Q: What does HSE06 give for Mn2IrIn [No. 216] (remark: not the ground state)?
A: The bulk elastic modulus is 130 GPa.